Computed values

W/Rh(111) (single adatom, 3% biaxial tensile strain)
functional: DFT (PBEsol)
nearest-neighbor Rh distance at the saddle point of the minimum-barrier hop: 2.23 angstrom
adatom z coordinate at the saddle point of the easiest hop, with the clean surface's topmost atom at z = 0: 1.48 angstrom
Bader charge at the saddle point for the most favorable hop: 0.73 e
absolute Hirshfeld spin moment of the adatom at the saddle point of the easiest hop: 0.00 Bohr magnetons